C$_5$Mo$_2$TiW$_2$ (P3m1, trigonal)
functional: r²SCAN
atomic volume: 10 Å³ per atom